DFT results

| formula | symmetry | method | result |
|---|---|---|---|
| Sr₁₃Mn₈O₃₀ | P-1, #2 | r²SCAN+U | electron effective mass m* parallel to the reciprocal axis b* 8.9 m₀; electron effective mass along a 11 m₀ |
| MgB₂O₄ | C2/c, #15 | r2SCAN | m_e* at 9° from a 0.46 m₀; electron effective mass along b 0.53 m₀; m_e* at 9° from the ab-plane normal 0.87 m₀ |
| K₂RaTa₂O₇ | I4/mmm, #139 | r2SCAN | m_n* parallel to the (001) plane 0.32 m₀ |
| C₂H₁₂GaN₂O₁₁P₃ | Cc, #9 | r²SCAN+rVV10 | electron effective mass along b 0.78 m₀; m_e* at 10° from [101] 0.80 m₀; m_e* at 15° from [10−1] 0.91 m₀ |
| Sr₃PbF₈ | I4/mmm, #139 | r2SCAN | m_n* parallel to the (001) plane 1.2 m₀; m_e* along c 0.97 m₀ |
| Li₂S·5H₂O | Cmcm, #63 | r²SCAN+rVV10 | electron effective mass along a 0.41 m₀; m_e* along c 0.45 m₀; electron effective mass along b 0.58 m₀ |
| Ba₃NbF₁₀ | Cmcm, #63 | r2SCAN | electron effective mass along b 7.1 m₀; electron effective mass along a 9.7 m₀; m_e* along c 23 m₀ |
| C9H12N2O4 | P21 | r²SCAN+rVV10 | electron effective mass along b 2.3 m₀; electron effective mass along a 6.3 m₀ |
| CeUVO₆ | P-31c, #163 | r²SCAN+U | m_n* parallel to the (001) plane 26 m₀ |
| GaPO₃Se | P1, #1 | r2SCAN | m_e* at 8° from [111] 0.38 m₀; m_e* at 14° from [1−1−1] 0.48 m₀; m_e* at 26° from [01−1] 0.66 m₀ |
| Sr₅P₃H | P6₃/mcm, #193 | r²SCAN+rVV10 | m_n* parallel to the (001) plane 1.2 m₀; m_e* along c 0.47 m₀ |
| C₁₅H₈Cl₅NO | P-1, #2 | r²SCAN+rVV10 | m_e* at 2° from [110] 2.9 m₀; m_e* at 6° from [1−10] 7.1 m₀ |
| C₁₆H₁₀AgClN₄O₆ | P-1, #2 | r²SCAN+rVV10 | m_e* at 9° from [1−10] 7.8 m₀; m_e* at 12° from [11−1] 19 m₀; m_e* at 7° from [111] 46 m₀ |
| KCu₃S₂ | C2/m, #12 | r2SCAN | m_e* at 9° from the ab-plane normal 0.28 m₀; electron effective mass along b 0.33 m₀; m_e* at 9° from a 0.36 m₀ |
| NaTl₂AgI₄ | P2/m, #10 | r²SCAN+rVV10 | m_e* at 5° from [101] 0.25 m₀; m_e* at 9° from [10−1] 0.51 m₀; electron effective mass along b 0.71 m₀ |
| SrY2PtO5 | P4/mbm | r2SCAN | m_n* parallel to the (001) plane 2.5 m₀; m_e* along c 2.6 m₀ |
| ScO₂ | C2/m, #12 | r2SCAN | electron effective mass along a 1.1 m₀; electron effective mass along b 1.4 m₀; electron effective mass perpendicular to the ab plane 15 m₀ |
| Zn₂Ni₁₁O₁₃ | Immm, #71 | r²SCAN+U | electron effective mass along a 0.31 m₀; electron effective mass along b 0.32 m₀; m_e* along c 0.33 m₀ |
| Cs2Mn3Te4 | Ibam | r²SCAN+rVV10 | electron effective mass along a 1.7 m₀; m_e* along c 4.5 m₀; electron effective mass along b 5.0 m₀ |
| PbCdF6 | P-31c | r2SCAN | m_n* parallel to the (001) plane 0.65 m₀; m_e* along c 0.57 m₀ |
| brannerite-type ZnV2O6 | C2/m | r2SCAN | electron effective mass along b 1.9 m₀; m_e* at 9° from a 5.2 m₀; m_e* at 9° from the ab-plane normal 13 m₀ |
| Ca2AtBr3 | R-3m | r²SCAN+rVV10 | m_n* parallel to the (001) plane 0.68 m₀; m_e* along c 0.62 m₀ |
| K₂BaNp₂S₇ | I4/mmm, #139 | r²SCAN+rVV10 | m_n* parallel to the (001) plane 5.3 m₀; m_e* along c 39 m₀ |
| C9H14Br4 | P-1 | r²SCAN+rVV10 | electron effective mass at 15° from the normal to the bc plane 7.4 m₀; electron effective mass m_e* (14° off the b-axis) 11 m₀ |
| NaInGeS3 | P21/m | r²SCAN+rVV10 | electron effective mass along b 0.20 m₀; conduction-band effective mass at 10° from the c axis 0.50 m₀; electron effective mass at 10° from the normal to the bc plane 4.1 m₀ |
| C₆H₁₄N₂ | P2₁/c, #14 | r²SCAN+rVV10 | m_e* at 14° from the ab-plane normal 0.83 m₀; electron effective mass along b 1.5 m₀; m_e* at 14° from a 1.9 m₀ |
| AlTiW₂O₈ | P-1, #2 | r²SCAN+U | m_e* at 4° from [1−10] 1.8 m₀; m_e* at 2° from [110] 4.2 m₀ |
| C₁₂H₂F₈N₂S₄ | P2₁/c, #14 | r²SCAN+rVV10 | electron effective mass along b 6.4 m₀; conduction-band effective mass at 15° from the c axis 7.9 m₀; electron effective mass at 15° from the normal to the bc plane 27 m₀ |
| Ca2Bi10O17 | P1 | r²SCAN+rVV10 | effective electron mass at 11° to the b* axis 0.83 m₀; m_e* at 2° from a 2.3 m₀; m_e* at 4° from the ab-plane normal 6.8 m₀ |
| Sr(NO2)2·H2O | P21 | r2SCAN | electron effective mass along a 11 m₀; electron effective mass along b 14 m₀ |
| Al₂GeTe₄ | I-4, #82 | r²SCAN+rVV10 | m_n* parallel to the (001) plane 0.48 m₀; m_e* along c 3.8 m₀ |
| C₈H₂₆O₄Pt₂ | P-1, #2 | r²SCAN+rVV10 | effective electron mass at 14° to the b* axis 1.7 m₀; m_e* at 13° from a 3.0 m₀; conduction-band effective mass at 21° from the c axis 7.6 m₀ |